Compound & System & Functional & Remark & min E$_{seg}$ vs. substitutional solute in bulk IrAl (E$_{seg}$ < 0: segregation favored) [eV] \\
\hline
IrAl (CsCl prototype), Σ3 (111)[1$\bar{1}$0] symmetric tilt grain boundary, Ti on Ir site & areal solute density 1/0.62 nm⁻² & RPBE & not checked against measurements & -1.03 \\